DFT results

At the rMS-RPBEl level, BaSrH2Br4 (P1) (P1 order with 50% unlike pairs) (remark: doubtful: it includes the strain energy of another functional's geometry) shows a formation energy per atom of -1.62 eV per atom.
According to PET-OMAD-S (machine-learned potential), tetragonal V3Al (P4/mmm) has a ΔE relative to P63/mmc of -37.04 meV per atom.